Computed values

Within B3LYP-D4/C-PCM with 12 explicit outer waters, [HfF$_4$(OH)$_2$]2− in water (S = 0 state in an octahedral environment) is found to have a mean bond length from Hf to F of 2.059 Å, a mean bond length from Hf to hydroxide of 2.069 Å, a number of hydrogen bonds donated to the outer waters of 1 and a number of hydrogen bonds accepted from the outer waters of 8.